{"compound": "Ag", "space_group": "Fm-3m", "system": "free-standing 1.16 nm thick (110) film, 8 atomic layers", "method": "PBEsol + non-self-consistent spin-orbit coupling on rescaled r2SCAN geometries", "DOS at E_F [states/(eV atom)]": 0.303}
{"compound": "SnNi2Zr2", "space_group": "P4/mbm", "system": "r2SCAN-relaxed structure", "method": "PBEsol", "ballistic-limit conductance per cross-sectional area, current crossing the (001) plane [×10¹⁵ S/m²]": 0.714, "ballistic-limit conductance per cross-sectional area, current crossing the (100) plane [×10¹⁵ S/m²]": 0.314, "ballistic-limit conductance per cross-sectional area, current crossing the (110) plane [×10¹⁵ S/m²]": 0.300, "ballistic-limit conductance per cross-sectional area, current crossing the (101) plane [×10¹⁵ S/m²]": 0.655, "ballistic-limit conductance per cross-sectional area, current crossing the (111) plane [×10¹⁵ S/m²]": 0.610}
{"compound": "W(110) (clean surface)", "system": "bis(cyclopentadienyl)dihydridomolybdenum adsorbed on a full inhibitor layer of aniline (bound by aniline → C6H6N* + ½ H2; 2.0 per nm²), less one molecule per cell,, 10 Pa gas pressure, 1.48 nm² cell", "method": "transition-state theory on optB88-vdW//r2SCAN+rVV10", "remark": "not checked against measurements; with estimated vibrations", "log10 of the equilibrium site occupancy (fraction of sites) by the intact molecule at 250 °C, neglecting reactions": 0.0}
{"compound": "GaN", "system": "Si substituting for N, net spin moment: 0 μB for charge +5, 1 μB for charge +4", "method": "DD-r2SCAN + one-dimensional multiphonon theory with HSE06 coupling", "remark": "it has rearranged away from the named sites; one charge is never the lowest (negative U); the same atoms are lower as another defect; an unsure charge correction; the carrier changes its orbital on the way; the repulsion is overstated; such values missed their lab check badly, and real capture can be far faster", "direct multiphonon-emission cross section for valence-band hole capture at 300 K, q = +4 [cm²]": 4.7e-22}
{"compound": "ordered Hf0.5Zr0.5O2", "space_group": "Cmmm", "system": "Sc substituting for Hf", "method": "DD-RSH-CAM", "remark": "a lower state may be missing; a further charge may be stable; this method missed its lab check", "lower end of the stable charge-state range [e]": -1}
{"compound": "hydrogen transfer from CH3CH2CH2C* to the Sc/Si-terminated ScSi(010) surface (c < a < b axis convention) to give CH3CH2CHC* and H*", "method": "RPBE//rev-vdW-DF2", "remark": "the program warned about an electronic state", "transition-state energy relative to the adsorbed reactant [eV]": 0.75}
{"compound": "bare Ru(0001) slab", "system": "O atom (bonded to O, and to Ru of the surface) of intact adsorbed O2, coverage 0.99 × 10¹⁴ cm⁻²", "method": "RPBE ΔSCF on r2SCAN+rVV10 geometries", "remark": "at best metastable, as a reacted form is lower", "O 1s binding energy (referenced to the Fermi level, calibrated to one measured line) [eV]": 530.34}
{"compound": "surface reaction CHCH2OH_ads → CCH2OH_ads + H_ads on single-crystal Co(0001)", "method": "r2SCAN+rVV10//rev-vdW-DF2", "remark": "the same calculation in rev-vdW-DF2 missed its lab check", "transition-state energy relative to the adsorbed reactant [eV]": 0.49}
{"compound": "polar orthorhombic HfO2 (space group 29) with a cation-site Ti fraction of 6.25%", "system": "on a (001) polar-phase template at -3% epitaxial strain, in its own energetically favored orientation, one Hf30Ti2O64 quasirandom configuration", "method": "r2SCAN+rVV10", "remark": "not checked against measurements", "film energy relative to the polar orthorhombic phase (Pca2_1) film [meV per formula unit]": -64.3}
{"compound": "O2/NiSi(010) adsorption system, bare substrate, Pnma axes with b < a and b < c", "system": "coverage 0.89 per nm², reacted: split into 2 × O (on Si), 1 O-O bond opened", "method": "r2SCAN+rVV10", "remark": "not checked against measurements; the thin slab distorts; the surface is metastable, as it has a lower form; other products may be lower", "reactive adsorption energy relative to the gas-phase molecule (negative = exothermic) [eV]": -7.51}
{"compound": "Al(111) slab, initially bare, with O surface coverage of 1.2 atoms per square nanometre", "system": "reaction O(g) → O(surface), in-plane supercell area: 0.83 nm2", "method": "RPBE//r2SCAN+rVV10", "remark": "r2SCAN+rVV10 missed its lab check", "mean energy of reaction for building up this coverage from zero [eV]": -6.75}
{"compound": "a-SiBCN containing 8 at.% H (Si28B24N54C8H10 cell)", "system": "reaction B-C + H2 → B-H + H-C of one molecule with one B-C bond, at one representative 1.55 Å B–C bond, attacked B coordinated by 2 N and 1 C, leaving C by 2 B and 2 Si at 99°, 111° and 118° to that bond", "method": "PBE0-D3(BJ) on r2SCAN+rVV10 geometries", "remark": "the glass is a bond-switching model; this glass's gap and easiest reactions may be those of defects", "calculated Γ-point band gap of the cell before the molecule is introduced [eV]": 4.09, "calculated zone-center band gap of the supercell with the intact molecule next to the reaction site [eV]": 4.12, "calculated Γ-point band gap of the cell at the transition state [eV]": 4.09, "calculated E_g (supercell, Γ, product state) [eV]": 4.09}
{"compound": "low-density non-crystalline InGaZnO4 (mass density 5.24 g/cm³)", "system": "Zn atom (bonded to 5 O; 2.97 Å from the defect) at interstitial H (charge -1; as a hydroxyl; nearest metals Ga at 2.6 Å, In at 2.7 Å, In at 2.7 Å, In at 2.9 Å and Zn at 3.0 Å)", "method": "r2SCAN", "remark": "such values missed their lab check; a learned potential made the glass; metals trap two of the electrons, and in HSE06 such forms are almost never as stable as charge +1; includes a lasting rearrangement of the glass", "⁶⁷Zn quadrupolar coupling constant C_Q [MHz]": 9.7, "quadrupolar asymmetry": 0.53}
{"compound": "amorphous HfO2 with 6.7×10¹⁴ OH/cm²", "system": "reaction Hf(NEtMe)4 → HfC12H32N4(H)* (in which the surface's O-H bond parts, with what it took from the surface in brackets; Hf(NEtMe)4 = tetrakis(ethylmethylamido)hafnium) at a full inhibitor layer of butanethiol (bound by BuSH + OH* → C4H9S* + H2O; 3.3 per nm²), less one molecule per cell,, 1.19 nm² periodic slab model", "method": "r2SCAN+rVV10", "remark": "not checked against measurements; from a constrained structure, not a true saddle; one patch of a glass that a learned potential made", "transition-state energy referenced to the reactants at infinite separation [eV]": -1.00, "activation barrier from the adsorbed state [eV]": 0.14, "E_TS(inhibited) − E_TS(uninhibited), each at its best site [eV]": 0.61}
{"compound": "Zn/Ti co-doped zinc-blende AlN (12.5% Zn and 12.5% Ti, as fractions of cation sites)", "system": "fully relaxed, single Al36Zn6Ti6N48 SQS", "method": "HSE06 on r2SCAN+rVV10 geometries", "remark": "not checked against measurements", "energy relative to the wurtzite phase [meV per formula unit]": 18.1}
{"compound": "gaseous Re(O)H", "system": "name: hydridooxorhenium", "method": "ωB97M-V//ωB97X-D3(BJ)", "remark": "a ground state's spin is unsure", "energy change on structural relaxation of the cation after vertical ionization [eV]": -0.15, "energy change on structural relaxation of the anion after vertical electron attachment [eV]": -0.13}
{"compound": "Ni substituting for Al at the Σ3 (112)[1-10] symmetric tilt grain boundary in CsCl-type NiAl", "system": "substituting on the most open Al site, one antisite atom per 0.80 nm²", "method": "r2SCAN", "remark": "not checked against measurements", "energy change on moving the solute from a substitutional site in bulk NiAl to the segregation site [eV]": 0.14}
{"compound": "4H-SiC", "space_group": "P63mc", "system": "Au on Si's site, on the hexagonal site of Si, net spin 2 μB at charge -1 and 1 μB at charge -2", "method": "DD-r2SCAN", "remark": "such barriers missed their lab check, and real ones can be far lower", "E_b (Marcus), electron capture, q = -1 [eV]": 0.77}
{"compound": "gas-phase reaction AlH2Br → AlH + HBr", "method": "r2SCAN+rVV10//PBE0-D3(BJ)", "remark": "the same calculation in ωB97M-V missed its lab check", "Δ_rH(298 K) [kJ mol⁻¹]": 297.4}
{"compound": "amorphous oxide with a metal composition of In:Ga:Zn = 2:2:1", "system": "In atom (bonded to 6 O; to 5 O without the defect; 3.72 Å from the defect) at interstitial H (charge -1; as H on metal; nearest metals In at 1.7 Å, Ga at 2.5 Å, Ga at 2.6 Å, Ga at 3.3 Å and Ga at 3.3 Å)", "method": "LAK on r2SCAN geometries", "remark": "such values missed their lab check, which had only other elements; a learned potential made the glass; the structure isn't a minimum in HSE06; usually not the lowest form at this charge", "¹¹⁵In C_Q [MHz]": 115}
{"compound": "SiGe (F-43m) with N on 0.926% of the Si sites (2.2×10²⁰ cm⁻³)", "system": "ordered alloy, periodic array of neutral dopants, at the undoped r2SCAN lattice, no spin-orbit coupling", "method": "TASK on r2SCAN geometries", "remark": "not checked against measurements", "conduction-band velocity normalised to the undoped value, after correction for supercell folding, at the energy to which one electron per dopant would fill the band": 0.94, "retained spectral weight (unfolded conduction band, at the level for 1 electron/dopant) [%]": 95, "N character of the CB (at E_F for 1 e⁻ per dopant) [%]": 1.1, "projection of the pristine host conduction band onto the atom the dopant replaces, at the Fermi energy assuming one electron per dopant [%]": 0.4}
{"compound": "Σ37 (743)[-111] symmetric tilt grain boundary in CsCl-type RhAl", "method": "r2SCAN", "remark": "not checked against measurements; the work of separation may be too high; may not be converged; may depend on the cell's size", "work of separation of the interface [J m-2]": 3.34}
{"compound": "dehydrated surface of amorphous SiO2 bearing strained, exposed Si centers and 1.4 free OH groups per square nanometer", "system": "reaction [C6H5N]H* + MoO2Cl2 → [C6H5N]MoO2Cl* + HCl at a full inhibitor layer of aniline (bound by aniline → C6H6N* + H*; 1.4 per nm²), 1.45 nm² periodic slab model", "method": "r2SCAN+rVV10", "remark": "one patch of a glass that a learned potential made; the slab has a lower form", "length of the reacting H–Cl bond in the transition-state structure [angstrom]": 1.51, "length of the reacting Mo–N bond in the transition-state structure [angstrom]": 2.07, "length of the reacting N–H bond in the transition-state structure [angstrom]": 1.38, "length of the reacting Mo–Cl bond in the transition-state structure [angstrom]": 3.45}
{"compound": "MoSi2", "space_group": "I4/mmm", "system": "Al on Mo's site", "method": "RPBE on r2SCAN geometries", "remark": "not checked against measurements; may not be converged with the cell's size", "defect formation energy of dissolved Al, chemical potentials fixed by bulk Al and bulk Mo [eV]": 3.44}
{"compound": "Cu adatom on free-standing graphene with a F-passivated six-atom pore (one ring missing), one F on each of the 6 rim atoms", "system": "at its final position after adsorption", "method": "r2SCAN+rVV10", "remark": "this method missed its lab check", "absolute out-of-plane displacement from the sheet mid-plane [angstrom]": 1.94}
{"compound": "gaseous SiF3(NH2)", "system": "name: aminotrifluorosilane", "method": "PBE0-D3(BJ)//ωB97X-D3(BJ)", "remark": "not checked against measurements", "vertical ionization potential [eV]": 11.34, "adiabatic IP [eV]": 10.56}
{"compound": "TiSi", "space_group": "Pnma", "system": "Ti on Si's site paired with one Si vacancy", "method": "RPBE", "remark": "not checked against measurements; uses lower magnetic states in which it wasn't relaxed", "association energy (positive means attraction) for Si vacancy and Ti on Si's site [eV]": 0.78}
{"compound": "gas-phase ion-pair formation e⁻ + AlH(OEt) → AlH⁻ + OEt⁺ (rearranged) + e⁻", "method": "ωB97M-V//ωB97X-D3(BJ)", "remark": "not checked against measurements", "thermochemical reaction threshold ΔE(0 K) [eV]": 9.44}
{"compound": "gas-phase dissociation MoO2Cl(NEt2) → MoO2Cl + NEt2", "method": "B2GP-PLYP-D3(BJ)//ωB97X-D3(BJ)", "remark": "not checked against measurements", "dissociation energy at 0 K [eV]": 3.94}
{"compound": "anatase-type TiO2", "system": "(112) epilayer, biaxial strain +0.5%, SG C2/c, parent anatase axes, a ≤ b", "method": "LDA", "remark": "not checked against measurements", "cell parameter a [angstrom]": 3.744, "lattice parameter b [angstrom]": 3.744, "c-axis lattice constant [angstrom]": 9.489, "unit-cell volume per formula unit (V/Z) [Å³]": 33.26, "largest departure of a unit-cell angle from 90° [°]": 0.5}
{"compound": "Si3Ge (space group P-4m2) with 12.5% of the Ge atoms replaced by Al (1.5×10²¹ cm⁻³)", "system": "periodically doped ordered alloy, neutral impurities, r2SCAN cell parameters from before doping, excluding SOC", "method": "r2SCAN", "remark": "not checked against measurements", "cell volume times rms matrix element of the dopant potential between valence states separated by 0.81 Å⁻¹ and lying 0.34 eV from the band edge [eV Å³]": 90}
{"compound": "bare Rh(111) slab", "system": "Cl atom (bonded to Ta, and to Rh of the surface; one of 2 alike) of intact adsorbed TaCl5, coverage 1.01 × 10¹⁴ cm⁻²", "method": "r2SCAN ΔSCF on r2SCAN+rVV10 geometries", "remark": "not checked against measurements", "Cl 2p3/2 binding energy shift relative to Cl bonded to Ta in gas-phase TaCl5 (2.32 Å from its heavy neighbor), with the adsorbate-free surface's work function added [eV]": -1.62, "initial-state part of the Cl 2p3/2 shift (relative to Cl bonded to Ta in gaseous TaCl5, 2.32 Å from its heavy neighbour, after adding the adsorbate-free surface's work function) [eV]": 0.91, "final-state (screening) part of the Cl 2p3/2 shift (relative to Cl bonded to Ta in gaseous TaCl5, 2.32 Å from its heavy neighbour, after adding the adsorbate-free surface's work function) [eV]": -2.53}